DFT results

Task: estimate the r2SCAN result for a neutral Co-site vacancy (V_{Co}) in CoIn2O4 (Fd-3m, #227) (28-atom supercell, referenced to the pure elements).
Answer: energy of formation 3.78 eV

Task: estimate the r²SCAN+D4 result for a neutral S-site vacancy (V_{S}) (site 4 of 4) in Cd5HgS4Se2 (P3m1, #156) (36-atom supercell, referenced to the pure elements).
Answer: energy of formation 3.17 eV

Task: estimate the PET-OMAD-S (machine-learned potential) result for a neutral Nb-site vacancy (V_{Nb}) (site 3 of 6) in Nb14WPt (Cmmm, #65) (32-atom supercell, referenced to the pure elements).
Answer: energy of formation 2.93 eV

Task: estimate the optPBE-vdW result for the neutral Si self-interstitial (Si_{i}) in Sr2Zn3Ga4Si (P-4m2, #115) (30-atom supercell, referenced to the pure elements) (remark: doubtful: it includes the strain energy of another functional's geometry).
Answer: energy of formation 2.71 eV

Q: What does BLYP give for a neutral Li interstitial defect (Li_{i}) in K2MgCoH6 (P-3, #147) (30-atom supercell, referenced to the pure elements) (remark: doubtful: it includes the strain energy of another functional's geometry)?
A: The energy of formation is 0.98 eV.

Task: estimate the SevenNet-0 (machine-learned potential) result for neutral antisite Co on the Zn sublattice (Co_{Zn}) in ScCoZn (P31m, #157) (27-atom supercell, referenced to the pure elements) (remark: doubtful: it relaxed to a cell whose proportions differ from the given one's by over 8%).
Answer: energy of formation 0.31 eV

Q: What does optPBE-vdW give for neutral antisite Te on the Pt sublattice (Te_{Pt}) (site 5 of 5) in PtSeTe (P3m1, #156) (45-atom supercell, referenced to the pure elements) (remark: doubtful: it includes the strain energy of another functional's geometry)?
A: The energy of formation is 1.82 eV.

Task: estimate the r2SCAN result for a neutral Pd-site vacancy (V_{Pd}) (next to 10 Co and 2 Pd) in Co5Pd3 (I4/mmm, #139) (32-atom supercell, Pd-rich conditions).
Answer: energy of formation 1.62 eV

Q: What does PBEsol give for a neutral K-site vacancy (V_{K}) (6-fold site) in K4CdCl6 (R-3c, #167) (44-atom supercell, referenced to the pure elements) (remark: doubtful)?
A: The energy of formation is 4.91 eV.

Task: estimate the r²SCAN+D3(BJ) result for neutral antisite Bi on the Cu sublattice (Bi_{Cu}) in Pd9Cu2Bi (P4/mmm, #123) (24-atom supercell, referenced to the pure elements).
Answer: energy of formation -0.60 eV

Task: estimate the PET-OMat-S (machine-learned potential) result for a neutral Ir-site vacancy (V_{Ir}) (next to 8 Hf, 4 Ir and 2 Rh) in Hf6Ir5Rh (P-1, #2) (24-atom supercell, referenced to the pure elements).
Answer: energy of formation 2.29 eV

Task: estimate the rev-vdW-DF2 result for a neutral Pd vacancy (11-fold site) in ScPd5S (P4/mmm) (28-atom cell, from the pure elements) (remark: doubtful: it includes the strain energy of another functional's geometry).
Answer: energy of formation 0.98 eV